First-principles data

## CuNi$_2$O$_4$ (Fd$\bar{3}$m)
r2SCAN+U results
magnetization M: 0.14 μB/atom

## PdAlCrO$_6$ (P4$_2$nm)
r2SCAN results
magnetization M: 0.00 μB/atom

## GaCr(BO3)2 (R-3)
r2SCAN+U results
magnetization M: 0.30 μB/atom

## MnGa$_2$Se$_4$ (I$\bar{4}$2m)
r2SCAN results
magnetization M: 0.00 μB/atom

## Cu$_3$(SeO$_3$)$_2$Cl$_2$ (C2/m)
r2SCAN+rVV10 results
magnetization M: 0.00 μB/atom

## Ba$_4$MnSb$_3$O$_{12}$ (Im$\bar{3}$m)
r2SCAN+U results
magnetization M: 0.00 μB/atom

## LuU$_4$O$_4$S$_5$ (I4/mmm)
r2SCAN results
magnetization M: 0.63 μB/atom

## AgMnSnS₄ (Imma, no. 74)
r2SCAN results
magnetization M: 0.00 μB/atom

## V$_2$SiO$_5$ (Fddd)
r2SCAN+U results
magnetization M: 0.00 μB/atom

## KSbO3-type Bi$_3$Ru$_3$O$_{11}$
r2SCAN results
magnetization M: 0.04 μB/atom

## MnV$_2$O$_5$ (Cmcm)
r2SCAN+U results
magnetization M: 0.00 μB/atom

## Sr3RuO6 (P1)
r2SCAN results
magnetization M: 0.07 μB/atom